Computed values

[r²SCAN] hafnium zirconium titanium silicide HfZrTi2Si8 (Amm2, orthorhombic), -1% isotropic strain within the (001) plane: distance from titanium to the furthest atom in its first coordination sphere = 2.781 Å, ε⊥ (normal to the (001) plane) = 0.814 %
[GGA-PBE] TiTaSiGe (Pmmm, orthorhombic), +1% isotropic strain within the (001) plane: distance from titanium to the furthest atom in its first coordination sphere = 2.589 Å, ε⊥ (normal to the (001) plane) = -0.927 %
[GGA-PBEsol] hafnium tungsten titanium oxide HfWTi2O8 (Pm, monoclinic), +0.5% isotropic strain within the (001) plane: distance from titanium to the furthest atom in its first coordination sphere = 2.053 Å, ε⊥ (normal to the (001) plane) = -0.645 %
[GGA-PBEsol] TiTaNb2Co4 (Amm2), +0.8% uniaxial strain along [001]: distance from titanium to the furthest atom in its first coordination sphere = 2.860 Å, mean transverse normal strain = -0.300 %
[r²SCAN] hafnium zirconium titanium oxide HfZrTi2O8 (Cm, monoclinic), uniaxial strain ε = -3% along [010]: distance from titanium to the furthest atom in its first coordination sphere = 2.052 Å, mean transverse normal strain = 0.778 %
[r²SCAN+D3(BJ)] TiF2Cl2 (Cmmm, orthorhombic), +1% isotropic strain within the (010) plane: distance from titanium to the furthest atom in its first coordination sphere = 1.962 Å, ε⊥ (normal to the (010) plane) = -0.209 %
[GGA-PBEsol] titanium molybdenum silicide TiMoSi4 (F222, orthorhombic), uniaxial strain ε = -2% along [100]: distance from titanium to the furthest atom in its first coordination sphere = 3.175 Å, mean transverse normal strain = 0.340 %
[r²SCAN] orthorhombic Ti3Sn: distance from titanium to the furthest atom in its first coordination sphere = 3.058 Å
[GGA-PBE] Ti-Ta-Nb-Co compound TiTaNbCo9 (Amm2, orthorhombic), uniaxial strain ε = -3% along [001]: distance from titanium to the furthest atom in its first coordination sphere = 2.559 Å, mean transverse normal strain = 0.251 %
[GGA-PBE] ZrTi3O8 (C222), -2.4% uniaxial strain along [001]: distance from titanium to the furthest atom in its first coordination sphere = 2.094 Å, mean transverse normal strain = 1.025 %
[r²SCAN] HfTiMo2Si8 (Pm), +0.8% biaxial strain in the (100) plane: distance from titanium to the furthest atom in its first coordination sphere = 2.806 Å, ε⊥ (normal to the (100) plane) = -0.699 %
[r²SCAN] TiSn3S4Se4 (Cm, monoclinic), uniaxial strain ε = -1.5% along [100]: distance from titanium to the furthest atom in its first coordination sphere = 2.670 Å, mean transverse normal strain = 0.411 %
[r²SCAN] Ti4CN3 (Cmmm, orthorhombic), -2% isotropic strain within the (001) plane: distance from titanium to the furthest atom in its first coordination sphere = 2.132 Å, ε⊥ (normal to the (001) plane) = 1.187 %
[DFT-LDA] ZrTiPb2 (Pmma), +3% uniaxial strain along [100]: distance from titanium to the furthest atom in its first coordination sphere = 3.360 Å, mean transverse normal strain = -1.148 %
[GGA-PBEsol] TiSi2O6 (C2, monoclinic), -0.5% isotropic strain within the (100) plane: distance from titanium to the furthest atom in its first coordination sphere = 1.807 Å, ε⊥ (normal to the (100) plane) = 0.129 %
[GGA-PBEsol] Fe2TiO5 (Cmcm): distance from titanium to the furthest atom in its first coordination sphere = 2.069 Å
[GGA-PBE] titanium tin sulfide TiSnS4 (Imma, orthorhombic): distance from titanium to the furthest atom in its first coordination sphere = 2.495 Å
[GGA-PBE] TiO2(B) (C2/m, monoclinic), uniaxial strain ε = +2% along [010]: distance from titanium to the furthest atom in its first coordination sphere = 2.146 Å, mean transverse normal strain = -0.595 %
[GGA-PBE] Bi2TiFeO6 (Amm2): distance from titanium to the furthest atom in its first coordination sphere = 1.910 Å
[GGA-PBE] hafnium zirconium titanium oxide Hf3Zr3Ti2O16 (C2, monoclinic), +1% isotropic strain within the (010) plane: distance from titanium to the furthest atom in its first coordination sphere = 1.911 Å, ε⊥ (normal to the (010) plane) = -0.742 %
[GGA-PBE] Ti2SeS (Imm2), -0.75% biaxial strain in the (100) plane: distance from titanium to the furthest atom in its first coordination sphere = 2.553 Å, ε⊥ (normal to the (100) plane) = 0.600 %
[GGA-PBEsol] titanium vanadium oxide Ti3VO8 (Cmmm, orthorhombic), -1.2% isotropic strain within the (100) plane: distance from titanium to the furthest atom in its first coordination sphere = 1.965 Å, ε⊥ (normal to the (100) plane) = 0.457 %
[r²SCAN] Zr2TiGeO8 (Cm, monoclinic), +2% isotropic strain within the (100) plane: distance from titanium to the furthest atom in its first coordination sphere = 2.433 Å, ε⊥ (normal to the (100) plane) = -1.839 %
[GGA-PBE] Pb2ZrTiO6 (Pmm2), -1.2% biaxial strain in the (010) plane: distance from titanium to the furthest atom in its first coordination sphere = 2.032 Å, ε⊥ (normal to the (010) plane) = 0.849 %